DFT results

Calculations on K2LaSb3O10 (space group P23) with r2SCAN, quasi-harmonic to first order yield a r²SCAN orientation-averaged coefficient of linear thermal expansion at 300 K of 7.7 ×10⁻⁶ K⁻¹, an average linear thermal expansion coefficient from 300 to 1000 K calculated with r2SCAN of 9.1 ×10⁻⁶ K⁻¹, a r2SCAN Grüneisen parameter γ at 300 K of 1.04 and a r2SCAN thermal pressure coefficient at 300 K of 2.35 MPa/K.

With r2SCAN+rVV10, we obtain for Sc3CsS4 (01-18) (space group R-3m, No. 166) a work function Φ of 2.4 eV.

Calculations on InAlSi2Te6 (space group I4/mcm) with r2SCAN+rVV10 yield a mass density of 4.66 g/cm^3, a formation energy ΔE_cp relative to the most competing phases of 104 meV atom⁻¹ and a cohesive energy E_c of 3.29 eV atom⁻¹.

With r²SCAN, we obtain for Ir3Ni2Th (30-31) (space group P6/mmm, No. 191) (no spin) a specific surface energy of 2.4 J m⁻².